First-principles data

MACE-MPA-0 (machine-learned potential) run on zinc-blende MgS finished: formation enthalpy = -1.42 eV per atom [experiment: MgS (Fm-3m): formation enthalpy -346 kJ/mol (298.15 K)]
rev-vdW-DF2 run on SnCdO₂ in Cm, No. 8 finished: formation enthalpy = -1.19 eV per atom
GGA-PBEsol run on ordered Mg₀.₈Zn₀.₂O in I4/m, No. 87 (remark: doubtful: it includes the strain energy of another functional's geometry) finished: formation enthalpy = -2.49 eV per atom
r²SCAN run on Pb₂BiTaO₆ in Pmm2, No. 25 (remark: doubtful: it includes the strain energy of another functional's geometry) finished: formation enthalpy = -1.89 eV per atom